DFT results

| formula | symmetry | case | theory | result | experiment |
|---|---|---|---|---|---|
| aluminum arsenide (AlAs) | - | - | DFT (r2SCAN) | lattice contribution to the thermal conductivity along a at 300 K (Boltzmann transport, r2SCAN functional) 101.82 W m⁻¹ K⁻¹; lattice thermal cond. κ$_{latt}$ ∥ b (T = 300 K, r2SCAN, Boltzmann eq.) 101.82 W m⁻¹ K⁻¹; c-axis κ$_{lat}$ at 300 K from first-principles Boltzmann transport (r²SCAN) 101.82 W m⁻¹ K⁻¹; Λ at κ$_{cum}$/κ$_{L}$ = 0.5 (r2SCAN phonon BTE, 300 K) 414.3 nm; Tr(κ$_{L}$)/3 of the isotopically pure material at 300 K (BTE, r2SCAN functional) 101.82 W m⁻¹ K⁻¹; τ$_{4ph}$⁻¹/τ$_{tot}$⁻¹ for heat-carrying modes (r2SCAN-BTE, T = 300 K) 18.0 % | thermal conductivity 0.8 W/(cm K) (300 K), thermal conductivity 0.91 W/(cm K) |
| ordered RuSe$_{0.5}$S$_{1.5}$ | R$\bar{3}$ | - | r2SCAN+rVV10 | shear modulus G 122 GPa; tensile modulus 299 GPa | - |
| Sc-Ni-In compound Sc$_{2}$Ni$_{2}$In | P4/mbm | (100)-oriented surface, treated as non-magnetic | r2SCAN+rVV10 | γ$_{surf}$ 1.8 J/m^2 | - |
| Bi6VO12 | R-3 | - | DFT (r2SCAN) | average volume per atom 15 A^3/atom | - |
| ScP3O9 | Cc | - | DFT (r2SCAN) | theoretical band gap 5.8 eV | - |
| lead zirconium titanium oxide (Pb$_{5}$Zr$_{3}$Ti$_{2}$O$_{15}$) | Cm | - | r2SCANh | magnetic moment per atom 0.0 μB/atom | - |
| Cr$_{4}$GeSe$_{8}$ | F$\bar{4}$3m | - | DFT (r2SCAN) | Λ at κ$_{cum}$/κ$_{L}$ = 0.5 (r2SCAN phonon BTE, 300 K) 126.6 nm; τ$_{4ph}$⁻¹/τ$_{tot}$⁻¹ for heat-carrying modes (r2SCAN-BTE, T = 300 K) 3.7 % | - |
| La4In2O | I4/mmm | (112) surface | DFT-PBEsol | work function Φ 3.3 eV | - |
| AsSc$_{3}$Te$_{2}$ (10$\bar{1}$) surface | C2/m | - | DFT-PBEsol | γ$_{surf}$ 0.5 J/m^2 | - |
| SSeW | P$\bar{3}$m1 | - | r2SCAN+D4 | average volume per atom 19 A^3/atom | - |
| PtSbSi | Pbca | - | r2SCAN+rVV10 | magnetic moment per atom 0.0 μB/atom | - |
| sodium tantalum nitride (NaTaN$_{2}$) | Fd$\bar{3}$m | - | DFT (r2SCAN) | shear modulus G 142 GPa; tensile modulus 338 GPa | - |
| Ti2InN | P63/mmc | - | phonons alone in r2SCAN, at 300 K | electron mean free path λ (300 K) 6.67 nm | - |
| thallium vanadium selenide (Tl$_{3}$VSe$_{4}$) | I$\bar{4}$3m | - | DD-r2SCANH with spin-orbit coupling | theoretical band gap 2.4 eV | - |
| Li2MgGeO4 | Pmn21 | - | strained cells' stresses (r2SCAN) | longitudinal modulus used as AMSET input 154 GPa | - |
| Ti-Tc compound Ti$_{3}$Tc | Immm | - | DFT (r2SCAN) | plasma frequency anisotropy ω$_{p}$,mid/ω$_{p}$,max along the principal axes 0.76; solar-weighted absorptance of a planar surface 43 %; luminous transmittance in daylight (200 nm film) 0.00 %; Q$_{LSP}$ (−ε′/ε″) at 555 nm 0.00; reflectance at 555 nm 53 %; polarization contrast in reflectance at 555 nm 5 points | - |